DFT results

Compound	Symmetry	System	Method	Workfunction [eV]
SnTi₃C	Cmcm, No. 63	(010) face	DFT-r2SCAN	4.7
layered perovskite MoSr₂O₄	I4/mmm, No. 139	(001) face	DFT-PBEsol	1.6
CuPS	Pnma, No. 62	(100) face	DFT-r2SCAN	4.4
TiP-type HfP	P6₃/mmc, No. 194	(101̄0) face	DFT-r2SCAN	4.1
FeSi-type OsSi	P2₁3, No. 198	(110) face	DFT-r2SCAN	5.3
NbTe2	P21/m	(001) surface	r²SCAN+rVV10	5.2
Bi₂AuLa	P4/nmm, No. 129	(111) face	r²SCAN+rVV10	4.0
Mn3Pd7	Cmmm	(100) surface	DFT-r2SCAN	4.5